DFT results

Task: estimate the HSE06 result for AgSc6Te2 in No. 189.
Answer: near-Fermi-level density of states (DOS, window half-width ≈ 0.4 eV) 0.728 states/eV per atom

Task: estimate the GGA-PBEsol result for SrAu2Cu in R-3m.
Answer: near-Fermi-level density of states (DOS, window half-width ≈ 0.4 eV) 0.305 states/eV per atom

Q: What does rSCAN give for ordered Mo0.5W0.5Se3 in No. 38?
A: The near-Fermi-level density of states (DOS, window half-width ≈ 0.4 eV) is 0.481 states/eV per atom.

Task: estimate the LDA result for a neutral Al-on-Ga antisite in CrGaAl2 in I4/mmm (32-atom cell).
Answer: near-Fermi-level density of states (DOS, window half-width ≈ 0.4 eV) 0.383 states/eV per atom, total spin magnetic moment of the cell 0.062 Bohr magnetons and largest local spin magnetic moment μ_spin 2.235 Bohr magnetons

Q: What does LDA give for the W_Sc defect in ScS (scandium monosulfide) in No. 194 (1 in 18)?
A: The near-Fermi-level density of states (DOS, window half-width ≈ 0.4 eV) is 0.600 states/eV per atom.

Task: estimate the vdW-DF3-opt2 result for the neutral Bi_Se defect in Bi3OSe3 in No. 176 (28-atom cell) (remark: doubtful).
Answer: near-Fermi-level density of states (DOS, window half-width ≈ 0.4 eV) 0.289 states/eV per atom

Task: estimate the WC result for NbCo4Al in F-43m.
Answer: near-Fermi-level density of states (DOS, window half-width ≈ 0.4 eV) 1.344 states/eV per atom, spin polarization near EF -23.07 % and largest local spin magnetic moment μ_spin 0.484 Bohr magnetons

Task: estimate the r²SCAN result for the Ni_Co defect in Al9Co2Sr in No. 191 (1 in 4).
Answer: near-Fermi-level density of states (DOS, window half-width ≈ 0.4 eV) 0.197 states/eV per atom

Task: estimate the GGA-PBEsol result for the Hg_Zn defect (site 4 of 4) in Ir3Zn7 in No. 2 (1 in 21).
Answer: near-Fermi-level density of states (DOS, window half-width ≈ 0.4 eV) 0.303 states/eV per atom

Task: estimate the r²SCAN-L result for the Sr_Eu defect in EuInPt4 in No. 216 (1 in 4).
Answer: near-Fermi-level density of states (DOS, window half-width ≈ 0.4 eV) 1.181 states/eV per atom, spin polarization near EF 68.30 %, total spin magnetic moment of the cell 19.94 Bohr magnetons and largest local spin magnetic moment μ_spin 6.393 Bohr magnetons

Task: estimate the r²SCAN result for the Ag_Ni defect in Ni2ScZn10 in No. 2 (1 in 4).
Answer: near-Fermi-level density of states (DOS, window half-width ≈ 0.4 eV) 0.403 states/eV per atom

Task: estimate the HISS result for Ir6Mg5Ti in No. 71.
Answer: near-Fermi-level density of states (DOS, window half-width ≈ 0.4 eV) 0.299 states/eV per atom